Simulation summary

- monoclinic HfO2 [P21/c], Al on Hf's site next to a vacancy of O, on the O site with 3 Hf neighbours at a mean 2.08 Å, net spin 1 μB at charge 0 and 0 μB at charge -1, in a metastable form at charge -1: HSE06 (remark: such barriers missed their lab check, and real ones can be far lower) classical barrier to electron trapping by the defect in charge state 0, from configuration-coordinate curves 0.00 eV, Marcus-theory energy barrier to electron capture, initial charge 0 0.01 eV
- bixbyite In₂O₃ [Ia-3], missing oxygen atom neighboring a missing indium atom, on In bonded to 6 O at 2.19 Å on average, magnetization 2 μB per cell at charge +3 and 1 μB per cell at charge +2: HISS (remark: the same atoms are lower as another defect; the host also self-traps holes; such barriers missed their lab check, and real ones can be far lower) classical hole capture barrier at charge +2 from the configuration coordinate diagram 0.02 eV, Marcus barrier for hole capture in charge state +2 0.03 eV
- hafnon (HfSiO₄), manganese-on-hafnium substitution, total magnetization (μB): 4 for q = -1, 5 for q = -2: HSE06 (remark: such barriers missed their lab check, and real ones can be far lower) classical barrier to electron trapping by the defect in charge state -1, from configuration-coordinate curves 1.45 eV, Marcus-theory energy barrier to electron capture, initial charge -1 1.68 eV, classical hole capture barrier at charge -2 from the configuration coordinate diagram 1.06 eV, Marcus barrier for hole capture in charge state -2 0.51 eV
- baddeleyite (ZrO₂), niobium-on-zirconium substitution, total magnetization (μB): 0 for q = +1, 1 for q = 0: r2SCAN (remark: the host also self-traps holes; such barriers missed their lab check, and real ones can be far lower) classical hole capture barrier at charge 0 from the configuration coordinate diagram 1.94 eV, Marcus barrier for hole capture in charge state 0 1.93 eV
- quartz (SiO₂) [P3₂21], phosphorus-on-silicon substitution neighboring a magnesium-on-silicon substitution, total magnetization (μB): 1 for q = +2, 0 for q = +1: DD-r2SCAN (remark: it has rearranged away from the named sites; such barriers missed their lab check, and real ones can be far lower) classical hole capture barrier at charge +1 from the configuration coordinate diagram 0.10 eV, Marcus barrier for hole capture in charge state +1 0.06 eV
- monoclinic Ga₂O₃, hydrogen interstitial neighboring a sulfur-on-oxygen substitution, on O bonded to 3 Ga at 1.91 Å on average, magnetization 1 μB per cell at charge +2 and 0 μB per cell at charge +1: r2SCAN (remark: one charge is never the lowest (negative U); the pair isn't bound at some charges; the host also self-traps holes; from an extrapolated curve; such barriers missed their lab check, and real ones can be far lower) classical hole capture barrier at charge +1 from the configuration coordinate diagram 0.15 eV, Marcus barrier for hole capture in charge state +1 0.16 eV
- 3C-SiC, cobalt-on-silicon substitution, net spin moment: 1 μB for charge 0, 2 μB for charge -1, metastable defect configuration for charge -1: r2SCAN (remark: the carrier changes its orbital on the way; from an extrapolated curve; such barriers missed their lab check, and real ones can be far lower) classical barrier to electron trapping by the defect in charge state 0, from configuration-coordinate curves 0.00 eV, classical hole capture barrier at charge -1 from the configuration coordinate diagram 1.03 eV
- Hf1 O4 Zr1 [Pc], missing oxygen atom neighboring a missing oxygen atom, O sites coordinated by 2 Hf + 1 Zr (mean bond 2.11 Å) and by 2 Hf + 2 Zr (mean bond 2.19 Å), magnetic moment 0 μB for q = +2 and 1 μB for q = +1: DD-r2SCAN (remark: a lower electronic state was found; from an extrapolated curve; such barriers missed their lab check, and real ones can be far lower) classical barrier to electron trapping by the defect in charge state +2, from configuration-coordinate curves 0.19 eV